First-principles data

rev-vdW-DF2 predicts that Ni in place of one Al atom 4.7 Å below the Al(111) surface has a Ni height above the topmost atoms of the clean surface of -4.83 Å, an off-centre displacement of the nickel atom of 0.13 Å, a r(Ni–nearest Al) of 2.74 Å, a QTAIM charge of Ni of -0.95 e and a maximum host-atom displacement of 0.22 Å. rev-vdW-DF2 gives Ni substituting for one Ru atom at a depth of 4.2 Å in Ru(0001) a Ni height above the topmost atoms of the clean surface of -4.22 Å, an off-centre displacement of the nickel atom of 0.03 Å, a r(Ni–nearest Ru) of 2.64 Å, a QTAIM charge of Ni of 0.00 e and a maximum host-atom displacement of 0.03 Å. rev-vdW-DF2 gives Ni substituting for one Sc atom at a depth of 0.2 Å in Al/Sc-terminated Al3Sc(111) a Ni height above the topmost atoms of the clean surface of -0.67 Å, an off-centre displacement of the nickel atom of 0.71 Å, a r(Ni–nearest Al) of 2.40 Å, a QTAIM charge of Ni of -1.73 e and a maximum host-atom displacement of 0.18 Å. rev-vdW-DF2 gives Ni_Si in PtSi(011) (Si-terminated, top-plane site) (lattice constants ordered b < a < c, nickel displaced from the site upon relaxation) a Ni height above the topmost atoms of the clean surface of -1.93 Å, an off-centre displacement of the nickel atom of 1.93 Å, a r(Ni–nearest Si) of 2.19 Å, a r(Ni–nearest Pt) of 2.53 Å, a QTAIM charge of Ni of -0.32 e and a maximum host-atom displacement of 0.91 Å.